Calculated properties

La2Lu2PSbBi2 (P2/m) | HSE | average volume per atom: 30.6 Å³/atom